DFT results

According to hybrid DFT (HSE06), tantalum on the niobium site in a sheet of NbSn₃S₈ (1 in 4) (remark: doubtful) has a calculated gap between the highest occupied and lowest unoccupied levels of 0.000 eV. According to hybrid DFT (HSE06), a neutral tellurium-on-silver antisite defect in Ag₂HgSnTe₄ (space group #121) (32-atom cell) has a calculated gap between the highest occupied and lowest unoccupied levels of 0.000 eV. At the evGW0@r2SCAN level, silicon on the beryllium site in wurtzite BeO (1 in 24) shows a calculated gap between the highest occupied and lowest unoccupied levels of 5.779 eV. According to r2SCAN+D3(BJ), sulfur on the arsenic site (site 1 of 2) in In₆P₂As₃Sb (space group #25) (1 in 6) has a calculated gap between the highest occupied and lowest unoccupied levels of 0.000 eV. At the hybrid DFT (HSE06) level, Sn substituting for P (next to 4 In) in In7AlP2Sb6 (space group Pm) (1 in 4) shows a calculated gap between the highest occupied and lowest unoccupied levels of 0.000 eV. According to DFT (PBEsol), a neutral germanium-site vacancy (site 6 of 8) in SnGe₈Si₃ (space group #25) (24-atom cell) has a calculated gap between the highest occupied and lowest unoccupied levels of 0.000 eV. According to DFT (PBEsol), tin on the indium site (site 2 of 4) in In₄GaAlSb₆ (space group #156) (6.25% Sn) has a calculated gap between the highest occupied and lowest unoccupied levels of 0.000 eV. At the HISS level, a neutral strontium-site vacancy (site 2 of 2) in Sr₄AuN₂I (space group #166) (32-atom cell) shows a calculated gap between the highest occupied and lowest unoccupied levels of 0.283 eV, a net μ_spin per cell of 2 μ_B and a maximum site-projected spin moment of 0.693 μ_B. At the DFT (PBEsol) level, Se substituting for Sb (site 1 of 2) in Zn2Sn2AsSb3 (space group C2) (1 in 12) shows a calculated gap between the highest occupied and lowest unoccupied levels of 0.000 eV. At the RS-DDH level, Au substituting for Mg in MgC2 (space group P42/mnm) (6.25% Au) shows a calculated gap between the highest occupied and lowest unoccupied levels of 2.241 eV, a net μ_spin per cell of 1 μ_B and a maximum site-projected spin moment of 0.466 μ_B. According to hybrid DFT (HSE06), Si8CGe7 (space group Cm) has a calculated gap between the highest occupied and lowest unoccupied levels of 0.158 eV. At the r2SCAN+D3(BJ)-ATM level, Sr₂ZnPBi (space group #36) shows a calculated gap between the highest occupied and lowest unoccupied levels of 0.060 eV.